Simulation summary

When a surface O atom (bonded to 3 Hf; 1.7 Å below the surface's top heavy atom; one of 6 alike) of hydroxylated (1̄11) surface of monoclinic HfO₂ (2.3 terminal OH/nm², 2.3 bridging OH/nm², 2.3 H₂O/nm²) is calculated with r2SCAN+rVV10, the smallest bonded O–Hf distance is 2.15 Å and the longest O–Hf bond length is 2.18 Å.